Simulation summary

| Crystal | Symmetry | System | Theory | Result |
|---|---|---|---|---|
| TiSn$_3$S$_6$Se$_2$ | C2, no. 5 | - | mBJ | theoretical minimum direct energy gap 0.895 eV |
| C18H14O2S2 | P-1 | - | HISS | theoretical minimum direct energy gap 1.797 eV; hole conductivity effective mass (directional harmonic mean) 1.514 mₑ |
| ordered Mg$_{0.25}$Cd$_{0.25}$Hg$_{0.5}$Te | P3m1, no. 156 | - | HSE06 | theoretical minimum direct energy gap 0.760 eV; hole conductivity effective mass (directional harmonic mean) 0.164 mₑ |
| ordered In$_{0.5}$Ga$_{0.5}$BN$_2$ | I$\bar{4}$2m, no. 121 | - | HSE06 | theoretical minimum direct energy gap 3.415 eV; Hill shear modulus 148.9 GPa; polycrystalline Young's modulus (Hill) 372.8 GPa; elastic stiffness coefficient c$_{11}$ 374.9 GPa; elastic stiffness coefficient c$_{12}$ 172.9 GPa; elastic stiffness coefficient c$_{13}$ 172.8 GPa |
| KO2Cl | Cmcm | - | B1WC | theoretical minimum direct energy gap 4.565 eV |
| InGaAlTe3 | Cm | - | r2SCAN+D3(BJ) | theoretical minimum direct energy gap 1.523 eV |
| C14H14Cl2N2OHg | P-1 | - | mTASK | theoretical minimum direct energy gap 2.781 eV |
| C$_6$H$_8$B$_2$O$_4$ | P$\bar{1}$, no. 2 | -1.2% biaxial strain parallel to (010) | N12-SX | theoretical minimum direct energy gap 4.429 eV |